Calculated properties

unmodified iridium (111), ordered monolayer of C6H6O (R-OH → RO* + ½ H2, R = phenyl), 4.49 × 10¹⁴ molecules/cm², 2 per cell | rev-vdW-DF2 (remark: this kind of calculation missed its lab check; such tilts were far too large) | average angle between the molecular tails and the surface normal 45 °
4H-silicon carbide, Al<sub>Si</sub>-B<sub>Si</sub> pair, 4H polytype, charge -1, spin 1/2, on the hexagonal site of Si and the quasi-cubic site of Si, about Cs symmetry, nucleus: Al with 4 C at 1.97 to 2.02 Å, part of the defect, 3.13 Å from the atom with the most spin | DD-PBE0 on HSE06 geometries (remark: the isotropic part lacks core polarization) | ²⁷Al Fermi contact coupling A<sub>iso</sub> 2.71 MHz | ²⁷Al anisotropic hyperfine constant b (A∥ = a + 2b) 1.92 MHz
a bilayer of MoSiGeN4 (N-Si-N-Mo-N-Ge-N from the bottom) midway between AbBcBbA BcCaCcB and AbBcBbA CaAbAaC stacking, sites lettered from the bottom, anions in capitals | optB86b-vdW (remark: not checked against measurements) | relative stacking energy (reference: AbBcBbA BcCaCcB) 10.32 meV per unit cell | perpendicular distance between facing atomic planes of neighbouring layers 3.016 Å | electrostatic potential jump from the vacuum below to the vacuum above -1059.9 mV
amorphous indium gallium zinc oxide with an atomic ratio of In:Ga:Zn = 4:1:1, In atom (bonded to 5 O; 2.96 Å from the defect) at interstitial H (charge -1; as H on metal; nearest metals Zn at 1.6 Å, In at 2.4 Å, Ga at 2.9 Å, In at 3.0 Å and In at 3.0 Å) | LAK on r2SCAN geometries (remark: such values missed their lab check, which had only other elements; a learned potential made the glass; usually not the lowest form at this charge) | C_Q(¹¹⁵In) 176 MHz
amorphous InGaO_x (In/Ga = 3/1), In atom (bonded to 6 O; 2.65 Å from the defect) at interstitial H (charge -1; as a hydroxyl; nearest metals In at 2.3 Å, In at 2.4 Å, In at 2.7 Å, In at 2.9 Å and In at 2.9 Å) | DFT-r2SCAN (remark: such values missed their lab check, which had only other elements; a learned potential made the glass; metals trap two of the electrons, and in HSE06 such forms are almost never as stable as charge +1) | C_Q(¹¹⁵In) -98 MHz | EFG asymmetry parameter η 0.61
Fe3/Rh(111), most stable structure located, not reacted with the substrate | DFT-PBEsol (remark: the same calculation in r2SCAN+rVV10 missed its lab check) | cluster binding energy per atom vs. separated adatoms on the surface (positive = bound) 0.21 eV | energy cost of splitting off one atom as an isolated adatom 0.50 eV | energy per atom relative to the bulk metal 0.75 eV | E<sub>b</sub>/n relative to isolated gas-phase atoms (positive = bound) 4.90 eV
Ga_Si near the interface of the Si<sub>3</sub>N<sub>4</sub>-capped polar faces of Al<sub>0.25</sub>Ga<sub>0.75</sub>N, 0.8 Å into the amorphous Si3N4 from interface 2, the N face, (000-1), of Al0.25Ga0.75N against Si3N4, at a site bonded to 4 N | HISS (remark: one site in one model; shallow levels aren't counted) | thermodynamically stable charge state for E<sub>F</sub> at the Al<sub>0.25</sub>Ga<sub>0.75</sub>N valence band maximum 0.00 e | stable charge state at the CBM of Al<sub>0.25</sub>Ga<sub>0.75</sub>N -1 e
wurtzite gallium nitride (P6<sub>3</sub>mc), Sr<sub>Ga</sub> center, charge 0, spin 1/2, about Cs symmetry, nucleus: N with 4 Ga at 1.92 to 1.96 Å, 2.82 Å from the atom with the most spin, mean of 2 alike | DD-PBE0 on HSE06 geometries | isotropic ¹⁴N hfcc 3.57 MHz | nitrogen-14 anisotropic hyperfine parameter (A∥ − a)/2 3.10 MHz | quadrupolar coupling constant C<sub>Q</sub> for nitrogen-14 0.20 MHz | Voronoi spin population of the atom 0.054 electrons
Cl on O's site in amorphous In-Ga-Zn oxide (In:Ga:Zn = 5:1:6), at an O site originally bonded to Zn at 1.94 Å, Zn at 1.97 Å, Zn at 2.03 Å, In at 2.10 Å | HSE06 (relaxed in HSE06) (remark: a learned potential made the glass; not checked against measurements; one site in one model; includes a lasting rearrangement of the glass) | energy change on filling the oxygen vacancy from ½Cl<sub>2</sub> (charge +2 before and +1 after, Fermi level at the conduction band edge, negative if favourable) -1.55 eV
wurtzite aluminum nitride, Hf<sub>Al</sub>-Sc<sub>Al</sub> pair, charge -1, spin 1, about Cs symmetry, nucleus: Al with 4 N at 1.84 to 1.89 Å, 3.24 Å from the atom with the most spin, mean of 2 alike | DD-PBE0 on HSE06 geometries | ²⁷Al quadrupolar coupling constant 2.71 MHz | Voronoi spin population of the atom 0.011 electrons
Ni<sub>2</sub>Al<sub>3</sub> (P-3m1), Os diffusion by exchange with a vacancy, Ni-site substitutional–vacancy pair, vacancy also on the Ni site | DFT-r2SCAN | q<sub>Bader</sub>(Os) at the transition state -2.77 e | magnetic moment of Os at the transition state 0 μ_B | saddle-point relaxation volume 6.5 Å^3 | d<sub>min</sub>(Os-Al) at the TS 2.32 Å
Mo(110) (clean surface), C atom (bonded to 3 H and C; one of 2 alike) of intact adsorbed SiH3(NEt2), adsorbed at a surface density of 0.89 × 10¹⁴ per cm² | RPBE ΔSCF on r2SCAN+rVV10 geometries (remark: not checked against measurements; at best metastable, as a reacted form is lower; the hole is probably overscreened in this small cell; a charge-transfer final state, so the main line may lie higher) | core-level C 1s binding-energy shift (relative to C bonded to 3 H and C in gaseous SiH3(NEt2), after adding the adsorbate-free surface's work function) -0.68 eV
wet-etch step in which HF in water breaks the Mo-O bond of the MoO<sub>3</sub> cluster model MoO<sub>2</sub>(OH)-OMoO<sub>2</sub>OH, with 3 extra explicit water molecules and 1 M etchant, route where the new group first attaches to the metal | LC-ωPBE-D3(BJ)/SMD//B3LYP-D4 (remark: this method missed its lab check; the metal has fewer neighbors than in many solids, so may react far more easily than its film; the metal may hold too few waters; ωB97M-V's barriers on metals are below measured ones; forms with a further bridge, which can be much lower, were left out) | overall free-energy barrier ΔG‡ (25 °C, largest climb from the reactants or any earlier minimum) 38.2 kJ/mol | log10(k<sub>Eyring</sub>/s⁻¹) per bond at 25 °C with 1 mol/L etchant 6.1
SiO<sub>2</sub>/4H-SiC (polar faces, model 3), O atom (bonded to 2 Si at 1.64 to 1.66 Å with an angle of 135°; 2.6 Å from the defect's centre; 1.7 Å into the amorphous SiO2 from the interface at the C face (000-1) of 4H-SiC) at an O vacancy (charge 0; 1.7 Å into the amorphous SiO2 from the interface at the C face (000-1) of 4H-SiC) in a stack | HSE06 ΔSCF (remark: atoms' shifts narrowly missed their lab check; one small model of the interface) | O 1s BE shift vs. the same atom without the defect -0.32 eV
a-ZrO<sub>2</sub>, reaction Zr-O + CH3OH → Zr-OCH3 + H-O of one molecule with one Zr-O bond, at one 2.18 Å bond picked for a low product, with the attacked Zr bonded to 6 O, and the leaving O to 4 Zr at angles of 100°, 103° and 106° to the bond, in the product | r2SCAN+rVV10 (remark: a learned potential made the glass; other bonds change too; the attacked bond doesn't fully break) | Zr···O separation of the attacked centre and the leaving atom 2.25 Å | Zr–O_mol distance at the attacked Zr 2.26 Å | distance d(O–H) between the molecule's O and the H being transferred 3.10 Å | interatomic distance between the departing O and the migrating H 1.01 Å
gaseous Al(iBu)3, name: triisobutylaluminium (TIBA) | binary-encounter-Bethe (BEB) theory on G0W0 levels//ωB97X-D3(BJ) (remark: not checked against measurements) | total ionization cross section at an incident electron energy of 10 eV 0.288 Å² | total ionization cross section at an incident electron energy of 12 eV 1.25 Å² | total ionization cross section at an incident electron energy of 15 eV 5.57 Å² | total ionization cross section at an incident electron energy of 20 eV 14.9 Å² | total ionization cross section at an incident electron energy of 30 eV 28.0 Å² | total ionization cross section at an incident electron energy of 50 eV 38.0 Å²
TaN (tantalum nitride) (P-6m2), Bi diffusion by exchange with a vacancy, N sublattice, paired with V_N, rich limits at the elemental references or the onset of spontaneous vacancy formation, other compounds not considered | DFT-r2SCAN (remark: this method missed its lab check; a structure wasn't relaxed in its final electronic state; diffusion in real samples may be far faster) | Ta-rich activation energy for diffusion via equilibrium vacancies 6.65 eV | N-rich activation energy for diffusion via equilibrium vacancies 9.30 eV
zinc-blende gallium phosphide (F-43m), Cd<sub>Ga</sub>-S<sub>P</sub> pair, most favourable atomic arrangement for each defect charge | DFT-HSE06 (remark: not checked against measurements) | hydrostatic strain-induced shift in formation energy for charge state q = 0 at ΔV/V = -1.5% 77 meV | hydrostatic strain-induced shift in formation energy for charge state q = 0 at ΔV/V = +1.5% -76 meV | ΔE<sub>f</sub> at -2% biaxial strain in the (001) plane, lowest-energy defect orientation, q = 0 107 meV | ΔE<sub>f</sub> at +2% biaxial strain in the (001) plane, lowest-energy defect orientation, q = 0 -126 meV | ΔE<sub>form</sub> (-1% strain, uniaxial stress ∥ [110], q = 0, most stable orientation) 24 meV | ΔE<sub>form</sub> (+1% strain, uniaxial stress ∥ [110], q = 0, most stable orientation) -33 meV
SiHCl<sub>3</sub> adsorbate on a C54-type TiSi<sub>2</sub>(111) slab with Si termination and 4.4 preadsorbed CH<sub>3</sub>CH(CH<sub>3</sub>)O per nm², slab area 1.36 × 10⁻¹⁴ cm² per cell | optB88-vdW//rev-vdW-DF2 (remark: the same calculation in rev-vdW-DF2 missed its lab check on clean surfaces; the surface itself rearranges; the layer rearranges into a lower form than its reference; the search may have missed a lower arrangement of the layer) | E<sub>ad</sub> (negative = bound) -0.42 eV
bare anatase TiO2(101), ordered monolayer of the alcohol C10H5F17O (R-OH → RO* + H*, R = 1H,1H,2H,2H-perfluorodecyl, H* on a surface anion), 2.07 molecules per nm², 2 per cell | optB88-vdW on rev-vdW-DF2 geometries (remark: this kind of calculation missed its lab check; such changes were mostly too negative) | vacuum level shift ΔE<sub>vac</sub> on coating, excluding band bending -0.74 eV
B-Nb2O5 (C2/c), As on O's site, on the 8f site with 2 Nb neighbours at a mean 1.94 Å, with the pure elements as reservoirs | r2SCAN with HSE06 band edges (remark: a lower state may be missing; an unsure finite-size correction; not checked against measurements) | midgap formation energy 0.71 eV | lowest-formation-energy charge state at midgap 7 e
amorphous indium gallium zinc oxide with an atomic ratio of In:Ga:Zn = 3:2:1, O atom (neighbours In at 2.03 Å (which has 4 O), Ga at 2.12 Å (4 O), In at 2.15 Å (6 O), In at 2.28 Å (5 O); 2.33 Å from the defect) at an O vacancy holding one H (charge +1; as H on metal; the missing O was bonded to 1 In, 1 Ga and 1 Zn; nearest metals Ga at 1.8 Å, Zn at 1.9 Å, In at 2.3 Å, Ga at 3.2 Å and Ga at 3.5 Å) | HSE06 ΔSCF on r2SCAN geometries (remark: not checked against measurements; a learned potential made the glass; without the cell's charged background, about 0.2 eV higher per unit of positive charge) | oxygen 1s core-level binding energy minus its mean value in the film without defects 0.63 eV
self-trapped holes (a peroxide at charge +2) in amorphous In-Zn oxide (In:Zn = 5:1), electron chemical potential at the CBM, pristine-film reference | DFT-HSE06 (remark: a learned potential made the glass; not checked against measurements, and a related check on crystals missed) | σ(E<sub>form</sub>) across sites, E<sub>F</sub> = E<sub>VBM</sub>, charge +2 0.53 eV
amorphous indium gallium zinc oxide with an atomic ratio of In:Ga:Zn = 1:2:1, O atom (bonded to 2 In, 1 Ga and 1 Zn; to 2 In and 2 Ga without the defect; 3.01 Å from the defect) at an O vacancy holding two H (charge +2; as one H on metal and a hydroxyl; the missing O was bonded to 1 In, 1 Ga and 1 Zn; nearest metals Zn at 1.9 Å, Ga at 2.1 Å, In at 2.9 Å, Ga at 3.3 Å and Ga at 3.3 Å) | HSE06 on r2SCAN geometries (remark: such values missed their lab check; a learned potential made the glass) | ¹⁷O NMR quadrupolar coupling parameter C_Q 3.42 MHz